DFT results

Ru3Zn (C2/m) was studied in r2SCAN meta-GGA, where its modulus of rigidity equals 125 GPa and its Young's modulus (Y) equals 319 GPa.